Formula  Space group  Case  Functional  N↑ − N↓ in the atom's Voronoi cell [electrons]
α-Al2O3  R-3c  interstitial Fe, charge +1, spin 3/2, about Ci symmetry, nucleus: Al with 6 O at 1.84 to 1.97 Å, 3.68 Å from the atom with the most spin, mean of 2 alike  PBEsol on HSE06 geometries  0.003
β-silicon nitride  -  complex of Mg on the Si site and a N vacancy (MgSi–VN), charge -2, spin 1/2, on the N site with 3 Si at a mean 1.73 Å, about Cs symmetry, nucleus: N with 2 Si at 1.66 Å and 1 Mg at 2.00 Å, 3.05 Å from the atom with the most spin  r2SCAN on HSE06 geometries  0.018